First-principles data

Q: What does DFT (r2SCAN) give for rhombohedral Y₅Ni₁₉ [R3̄m, No. 166]?
A: The formation enthalpy is -0.33 eV/atom.

Task: estimate the r²SCAN+U result for monoclinic CoTeO₄ [P2₁/c, No. 14].
Answer: formation enthalpy -1.26 eV/atom

Task: estimate the r²SCAN+U result for Co3(AsO4)2 [P21/c].
Answer: formation enthalpy -1.43 eV/atom
When Co3(AsO4)2 (phase not stated) is measured, the formation enthalpy is -1864.3 kJ/mol (298.15 K).

Task: estimate the r²SCAN+U result for monoclinic V₃O₅F [C2/m, No. 12].
Answer: formation enthalpy -2.59 eV/atom

Q: What does DFT (r2SCAN) give for orthorhombic TaNb₂O₇F [Cmmm, No. 65]?
A: The formation enthalpy is -3.02 eV/atom.

Task: estimate the r²SCAN+rVV10 result for TlHBr2 [I4/mcm].
Answer: formation enthalpy -0.62 eV/atom

Q: What does DFT (r2SCAN) give for Mg4(CN2)N2 [Pnma]?
A: The formation enthalpy is -0.77 eV/atom.

Q: What does DFT (r2SCAN) give for tetragonal Y₅CoSe₄ [I4/m, No. 87]?
A: The formation enthalpy is -1.65 eV/atom.

Task: estimate the r²SCAN+rVV10 result for triclinic TlHg₂TcCl₈ [P1̄, No. 2].
Answer: formation enthalpy -0.95 eV/atom

Q: What does r²SCAN+U give for monoclinic KLiPuO₃ [P2₁/m, No. 11]?
A: The formation enthalpy is -2.66 eV/atom.

Task: estimate the DFT (r2SCAN) result for monoclinic Sc₄Nb₂In₃C₃ [C2/c, No. 15].
Answer: formation enthalpy -0.68 eV/atom

Task: estimate the DFT (r2SCAN) result for rhombohedral potassium hexafluoroaurate [R3̄m, No. 166].
Answer: formation enthalpy -1.69 eV/atom

Task: estimate the r²SCAN+rVV10 result for orthorhombic Ba₃Te₂Se [Immm, No. 71].
Answer: formation enthalpy -2.19 eV/atom

Task: estimate the DFT (r2SCAN) result for FePt2Cd [P4/mmm].
Answer: formation enthalpy -0.38 eV/atom

Q: What does DFT (r2SCAN) give for monoclinic Rb₂Cu₃HgF₁₂ [C2/m, No. 12]?
A: The formation enthalpy is -2.06 eV/atom.

Q: What does DFT (r2SCAN) give for orthorhombic Y₄GaAlO [Cmcm, No. 63]?
A: The formation enthalpy is -1.22 eV/atom.

Task: estimate the DFT (r2SCAN) result for tetragonal RbTlCdF₄ [I4mm, No. 107].
Answer: formation enthalpy -2.44 eV/atom

Task: estimate the DFT (r2SCAN) result for monoclinic Li₅PaSe₅ [C2/m, No. 12].
Answer: formation enthalpy -1.46 eV/atom

Task: estimate the DFT (r2SCAN) result for Sr2Ir5Ge4 [Fmmm].
Answer: formation enthalpy -0.59 eV/atom

Task: estimate the r²SCAN+rVV10 result for monoclinic Cs₃PuSb₂Te₆ [C2/m, No. 12].
Answer: formation enthalpy -0.90 eV/atom

Q: What does DFT (r2SCAN) give for tetragonal Hf₂NiRuSb₂ [I4̄2d, No. 122]?
A: The formation enthalpy is -0.77 eV/atom.

Task: estimate the DFT (r2SCAN) result for cubic CaLaInAl [F4̄3m, No. 216].
Answer: formation enthalpy -0.45 eV/atom

Task: estimate the DFT (r2SCAN) result for hexagonal Ti₂NiPtGa₂ [P6̄m2, No. 187].
Answer: formation enthalpy -0.70 eV/atom

Q: What does DFT (r2SCAN) give for monoclinic Li₃Tm₂ScSe₆ [C2/m, No. 12]?
A: The formation enthalpy is -1.91 eV/atom.